| formula | space group | functional | result |
|---|---|---|---|
| In3AsSe3 | Pmm2, no. 25 | r2SCAN+rVV10 | average electron effective mass 0.12 mₑ |
| Li2MgGe3 | P2/m | r²SCAN | crystallographic density D_x 4.22 g cm⁻³; energy relative to the most stable decomposition products 118 meV per atom; cohesive energy 2.92 eV/atom; Fermi-level density of states 0.26 per eV per atom |
| SrPt2Cd2 | P4/mmm, no. 123 | r²SCAN | ΔE_f -0.6 eV/atom |
| Fe2NbIn | Fm-3m, no. 225 | r2SCAN+rVV10 | ΔE_f 0.0 eV/atom |
| LaIrC | P4/mmm | r2SCAN+rVV10 | atomic volume 19 A^3/atom |
| Zr4C3H | R-3m, no. 166 | LDA | inverse absorption coefficient α⁻¹ at 30.4 nm from time-dependent density functional theory 7.9 nm; inverse absorption coefficient α⁻¹ at 58.4 nm from time-dependent density functional theory 14.6 nm; TDDFT reflectance at 30.4 nm 4.08 %; TDDFT reflectance at 58.4 nm 8.5 % |
| SrPd2H3 | I4/mmm | r²SCAN | crystallographic density D_x 7.08 g cm⁻³; cohesive energy 3.29 eV/atom; Fermi-level density of states 0.108 per eV per atom |
| MgGa2I4 | C2/m, no. 12 | r2SCAN+rVV10 | ΔE_f -0.7 eV/atom |
| K2AgSbS3 | P2_13, no. 198 | r²SCAN | average electron effective mass 1.54 mₑ |
| PaWBeB | P2_12_12_1, no. 19 | GGA-PBEsol | ΔE_f -0.2 eV/atom |
| LuAsO4 | I41/amd | HSE06, on the structure from r2SCAN, of the electrons alone, at long wavelengths | HSE06 refractive index 1.807; birefringence at the HSE06 level 0.114 |
| In2Sn | I4/mmm | r²SCAN | atomic volume 27 A^3/atom |